formula  case  method  remark  work function of the uncoated surface [eV]
clean TiN(100)  ordered monolayer of the thiol C11H22S (R-SH → RS* + ½ H2, R = undec-10-enyl), surface density 3.2 molecules per nm², 2 in each cell  optB88-vdW on rev-vdW-DF2 geometries  not checked against measurements; noisy by about 0.05 eV  3.19
clean Ta-terminated θ-TaN(0001)  ordered monolayer of the amine C6H7N (R-NH2 → RNH2*, R = phenyl), surface density 3.36 molecules per nm², 1 in each cell  rev-vdW-DF2  not checked against measurements  5.28
bare Pt(111)  ordered monolayer of the phosphonic acid C10H6F17O3P (R-PO(OH)2 → RPO3* + H2, R = 1H,1H,2H,2H-perfluorodecyl), 2.5 molecules per nm², 1 per cell  optB88-vdW on rev-vdW-DF2 geometries  not checked against measurements; noisy by about 0.05 eV  6.00
bare Al(111)  ordered monolayer of the amine C8H19N (R-NH2 → RNH2*, R = octyl), 3.63 molecules per nm², 1 per cell  r²SCAN+rVV10 on rev-vdW-DF2 geometries  not checked against measurements  4.17
bare Co(0001)  ordered monolayer of the alkyne C8H6 (R-C≡CH → RCC* + ½ H2, R = phenyl), 3.17 molecules per nm², 1 per cell  optB88-vdW on rev-vdW-DF2 geometries  not checked against measurements; noisy by about 0.05 eV  5.24
(0001) face of bare titanium  ordered monolayer of the thiol C6H6S (R-SH → RS* + ½ H2, R = phenyl), surface density 3.85 molecules per nm², 2 in each cell  BEEF-vdW on rev-vdW-DF2 geometries  not checked against measurements; r2SCAN+rVV10's magnetism here may be an artefact  4.53
(111) face of bare iridium  ordered monolayer of the carboxylic acid C13H26O2 (R-COOH → RCOO* + ½ H2, R = dodecyl), surface density 5.24 molecules per nm², 1 in each cell  rev-vdW-DF2  not checked against measurements  5.79
(110) face of bare tantalum  ordered monolayer of the carboxylic acid C13H23F3O2 (R-COOH → RCOO* + ½ H2, R = 12,12,12-trifluorododecyl), surface density 4.35 molecules per nm², 1 in each cell  optB88-vdW on rev-vdW-DF2 geometries  not checked against measurements; noisy by about 0.05 eV  4.99
clean RuAl(110)  ordered monolayer of the carboxylic acid C12H24O3 (R-COOH → RCOO* + ½ H2, R = 11-hydroxyundecyl), surface density 5.32 molecules per nm², 2 in each cell  optB88-vdW on rev-vdW-DF2 geometries  not checked against measurements; r2SCAN+rVV10's magnetism here may be an artefact; noisy by about 0.05 eV  4.91
(111) face of bare silver  ordered monolayer of the amine C8H19N (R-NH2 → RNH2*, R = octyl), surface density 5.56 molecules per nm², 2 in each cell  BEEF-vdW on rev-vdW-DF2 geometries  not checked against measurements  4.65
(110) face of bare copper  ordered monolayer of the phosphonic acid C4H11O3P (R-PO(OH)2 → RPO3H* + ½ H2, R = butyl), surface density 4.46 molecules per nm², 2 in each cell  rev-vdW-DF2  not checked against measurements  4.72
clean RuO$_{2}$(110)  ordered monolayer of the carboxylic acid C5H10O2 (R-COOH → RCOO* + H*, R = butyl, H* on a surface anion), surface density 2.55 molecules per nm², 1 in each cell  BEEF-vdW on rev-vdW-DF2 geometries  not checked against measurements; r2SCAN+rVV10's magnetism here may be an artefact  5.78
(111) face of bare gold  ordered monolayer of the phosphonic acid C12H11O3P (R-PO(OH)2 → RPO3H* + ½ H2, R = biphenyl-4-yl), surface density 4.58 molecules per nm², 2 in each cell  optB88-vdW on rev-vdW-DF2 geometries  not checked against measurements; noisy by about 0.05 eV; without the herringbone reconstruction  5.50
(111) face of bare rhodium  ordered monolayer of the phosphonic acid C8H19O3P (R-PO(OH)2 → RPO3H* + ½ H2, R = octyl), surface density 4.6 molecules per nm², 2 in each cell  optB88-vdW on rev-vdW-DF2 geometries  not checked against measurements; noisy by about 0.05 eV  5.47